DFT results

With HSE06 hybrid DFT, we obtain for holes in Ca3Ge2As4 [P21/c, no. 14] a peak thermoelectric power factor per relaxation time at room temperature for a thermopower magnitude of 100 μV/K or more of 3.0 ×10¹⁰ W/(m K² s) and a peak thermoelectric power factor per relaxation time at 600 K for a thermopower magnitude of 100 μV/K or more of 7.6 ×10¹⁰ W/(m K² s).

With HSE06 with spin–orbit coupling, we obtain for holes in YScWO6 [P-31c, no. 163] a peak relaxation-time-normalized power factor at room temperature of 26 ×10¹⁰ W/(m K² s), a peak relaxation-time-normalized power factor at 600 K of 32 ×10¹⁰ W/(m K² s) and a peak relaxation-time-normalized power factor at 900 K of 32 ×10¹⁰ W/(m K² s).

With r2SCAN with spin–orbit coupling, we obtain for holes in CaSn2O5 [P-1, no. 2] a peak relaxation-time-normalized power factor at room temperature of 15 ×10¹⁰ W/(m K² s), a peak relaxation-time-normalized power factor at 600 K of 18 ×10¹⁰ W/(m K² s) and a peak relaxation-time-normalized power factor at 900 K of 18 ×10¹⁰ W/(m K² s).

Calculations on holes in pyrite-type magnesium ditelluride with HSE06 with spin–orbit coupling yield a peak relaxation-time-normalized power factor at room temperature of 21 ×10¹⁰ W/(m K² s), a peak relaxation-time-normalized power factor at 600 K of 43 ×10¹⁰ W/(m K² s) and a peak relaxation-time-normalized power factor at 900 K of 58 ×10¹⁰ W/(m K² s).

Calculations on electrons as charge carriers in Mg3Al14O24 [Cm, no. 8] with HSE06 with spin–orbit coupling yield a peak relaxation-time-normalized power factor at room temperature of 2.6 ×10¹⁰ W/(m K² s), a peak relaxation-time-normalized power factor at 600 K of 7.2 ×10¹⁰ W/(m K² s) and a peak relaxation-time-normalized power factor at 900 K of 13 ×10¹⁰ W/(m K² s).

Calculations on electrons as charge carriers in Na2CN2 (disodium cyanamide) [C2/m, no. 12] with HSE06 with spin–orbit coupling yield a peak relaxation-time-normalized power factor at room temperature of 3.6 ×10¹⁰ W/(m K² s), a peak relaxation-time-normalized power factor at 600 K of 10 ×10¹⁰ W/(m K² s) and a peak relaxation-time-normalized power factor at 900 K of 18 ×10¹⁰ W/(m K² s).

Calculations on electrons as charge carriers in benitoite-type BaSi4O9 with r2SCAN with spin–orbit coupling yield a peak relaxation-time-normalized power factor at room temperature of 3.4 ×10¹⁰ W/(m K² s), a peak relaxation-time-normalized power factor at 600 K of 10 ×10¹⁰ W/(m K² s) and a peak relaxation-time-normalized power factor at 900 K of 21 ×10¹⁰ W/(m K² s).

With HSE06 with spin–orbit coupling, we obtain for electrons as charge carriers in beta-zirconium molybdate a peak relaxation-time-normalized power factor at room temperature of 6.4 ×10¹⁰ W/(m K² s), a peak relaxation-time-normalized power factor at 600 K of 15 ×10¹⁰ W/(m K² s) and a peak relaxation-time-normalized power factor at 900 K of 21 ×10¹⁰ W/(m K² s).